{"compound": "unsupported (011) nanosheet comprising 8 cationic layers of orthorhombic Pca21-HfO2", "system": "c as the polar axis, 3 O removed from each side per 37 Å² cell, 2 F added for every O removed", "method": "r2SCAN on r2SCAN+rVV10 geometries", "remark": "not checked against measurements; includes the effect of the field from its faces' net charge", "slab excess energy over the bulk crystal and isolated HF and H2O at 0 K, divided by the combined area of both faces [J m⁻²]": -0.791, "energy with respect to the bulk monoclinic (P21/c) phase and isolated HF and H2O molecules at 0 K [meV per cation]": -167.6}
{"compound": "unsupported (111) nanosheet comprising 5 cationic layers of orthorhombic Pca21-ZrO2", "system": "polar axis along c, 1 H2O adsorbed on each surface per 46 Å² cell", "method": "one-shot HSE06 on r2SCAN+rVV10 orbitals and geometries", "remark": "not checked against measurements; includes the effect of the field from its faces' net charge; it may have no barrier to the lower form; only metastable", "surface excess energy per unit area relative to the parent crystal and gaseous H2O at 0 K, averaged over both sides [J m⁻²]": 0.749, "relative energy (references: bulk monoclinic P21/c and free H2O, 0 K) [meV per cation]": 276.3}
{"compound": "a free-standing (111) film of 5 cation layers cut from polar orthorhombic (Pca21) Hf0.5Zr0.5O2", "system": "polar axis c, Hf and Zr in alternate planes, with 1 × (O added as a peroxide) on each face per 45 Å² cell", "method": "r2SCAN+rVV10", "remark": "not checked against measurements; includes the effect of the field from its faces' net charge", "surface excess energy per unit area relative to the parent crystal and gaseous O2 at 0 K, averaged over both sides [J m⁻²]": 1.691, "relative energy (references: bulk monoclinic P21/c and free O2, 0 K) [meV per cation]": 517.7, "reaction energy per O added to the bare film as a peroxide from O2 (negative if favourable) [eV]": 0.081}